1. amorphous SiO<sub>2</sub> with 4.1 OH/nm², Hf(NO3)4 adsorbed on a full inhibitor layer of bis(dimethylamino)dimethylsilane (bound by SiMe2(NMe2)2 + H* → SiC4H12N* + C2H7N; 2.1 per nm²), A = 1.45 nm² per cell: HSE06-D3(BJ)//r²SCAN+rVV10 (remark: not checked against measurements; one patch of a glass that a learned potential made; the slab has a lower form) ΔE<sub>ads</sub> for the molecularly adsorbed state (negative = stable) -0.52 eV